Calculations on the Si primary knock-on atom (PKA) in silicon nitride (β-Si3N4 structure, bonded to 4 N, 182-atom cell at 0 K, kicked about 3° off [-1010], 55° from pointing at a bonded neighbour, on a line that passes 0.9 Å from the N atom 3.2 Å ahead, one trajectory after a recoil of 74 eV) with PBEsol on r²SCAN geometries (remark: not checked against measurements) yield a trajectory maximum of E_pot − E_pot(perfect crystal) of 50.89 eV.